formula  space group  system  method  work function Φ [eV]
HfRuSb  F-43m  (110) surface, 13.2 Å film  TM  4.07
Ti3Ni3GeSi2  -  (10-10) film, about 10 Å thick (on the ordered crystal's own axes), with Pb for the outermost Si  HSE06  3.84